Calculated properties

When BrCs (Pm-3m) is measured, the bulk modulus is 15.8 GPa (single crystal, 286 K, from single-crystal elastic constants). With revTPSS, we obtain for CsCl-type BrCs (Pm-3m) a bulk modulus B of 13 GPa. With DFT (PBEsol), we obtain for D03 Fe3Ga a bulk modulus B of 206 GPa.